## C12H10Cl2HgN2O4 (P-1, #2), -4.5% biaxial (001) strain at constant perpendicular cell length
vdW-DF3-opt2 results
theoretical smallest direct gap: 2.132 eV

## LaScAl2O6 (P-3m1, #164), +1% [11-20] uniaxial strain
r²SCAN results
theoretical smallest direct gap: 4.292 eV

## ZnAs2Te (R3m), +1% biaxial strain in the (0001) plane
HSE06+D3 results
theoretical smallest direct gap: 1.107 eV
hole mass (harmonic mean over directions): 0.303 m_e
energy relative to the unstrained cell: 1.672 meV/atom
mean in-plane stress, positive in tension: 1.141 GPa

## C2H8ZnN2O4Te2 (P2_1/c, #14), at 8 GPa
DD-RSH-CAM results
theoretical smallest direct gap: 3.792 eV

## In4GaAlN6 (P3)
GGA-PBEsol results
theoretical smallest direct gap: 0.418 eV

## ordered In0.25Al0.75P (Amm2, #38)
OFR2 results
theoretical smallest direct gap: 1.569 eV

## MgPbP2 (I-42d, #122)
HSE06 results
theoretical smallest direct gap: 1.147 eV
hole mass (harmonic mean over directions): 0.245 m_e
median energy of the optical transitions: 4.144 eV

## Bi3S3O2 (I4/mmm, #139), at 4 GPa
HSE06+D3 results
theoretical smallest direct gap: 0.524 eV